Simulation summary

r2SCAN meta-GGA run on C2Ti3Zn (space group P6_3/mmc, #194) finished: theoretical band gap = 0.00 eV
r2SCAN+rVV10 run on Li5YS4 (space group C2/m) finished: theoretical band gap = 2.85 eV
DD-r2SCANH with spin-orbit coupling run on scheelite-type HfSiO4 (space group I41/a) finished: theoretical band gap = 7.87 eV; vs lab value: HfSiO4 (amorphous): band gap = 6.0 eV
HSE06 hybrid DFT run on rhombohedral perovskite GaLaO3 finished: theoretical band gap = 5.47 eV; vs lab value: GaLaO3 (orthorhombic perovskite, Pnma): band gap = 4.4 eV